NaLiTe [P4/nmm] | DFT-PBEsol | isotropically averaged refractive index n(λ → ∞) 2.304 | Δn (ne − no) -0.055
BeZnS2 [I-42d] | DFT-PBEsol | isotropically averaged refractive index n(λ → ∞) 2.402 | Δn (ne − no) -0.033
K2Na2ZrS3Se [Cm] | DFT-r2SCAN | isotropically averaged refractive index n(λ → ∞) 1.693
CsKSe [P4/nmm] | DFT-PBEsol | isotropically averaged refractive index n(λ → ∞) 1.979 | Δn (ne − no) 0.054
CsLaTe2 [R-3m] | DFT-PBEsol | isotropically averaged refractive index n(λ → ∞) 2.519
SnSiS4 [I-4] | DFT-PBEsol | isotropically averaged refractive index n(λ → ∞) 2.426 | Δn (ne − no) 0.079
Ge2BO3Br [P321] | DFT-PBEsol | isotropically averaged refractive index n(λ → ∞) 2.281 | Δn (ne − no) 0.035
KMgAgTe2 [I-4m2] | DFT-PBEsol | isotropically averaged refractive index n(λ → ∞) 2.553
GaPSSe3 [P1] | DFT-PBEsol | isotropically averaged refractive index n(λ → ∞) 2.732
AgInGeSe4 [I-4] | DFT-r2SCAN | isotropically averaged refractive index n(λ → ∞) 2.765
Ca4ScGa5O13 [I-4] | DFT-r2SCAN | isotropically averaged refractive index n(λ → ∞) 1.736 | Δn (ne − no) 0.011
LiGaS2 [P-4m2] | DFT-PBEsol | isotropically averaged refractive index n(λ → ∞) 2.248 | Δn (ne − no) -0.142